Task: estimate the DFT (r2SCAN) result for BiCd2SbO6 in R3.
Answer: energy above the convex hull 25 meV atom⁻¹, cohesive energy per atom 3.80 eV/atom, mass per unit volume 7.84 g cm⁻³ and spin-orbit-corrected formation energy per atom -1.343 eV/atom

Task: estimate the r²SCAN+rVV10 result for LiScGeSe3 in P21/m.
Answer: energy above the convex hull 26 meV atom⁻¹, cohesive energy per atom 4.28 eV/atom and mass per unit volume 4.53 g cm⁻³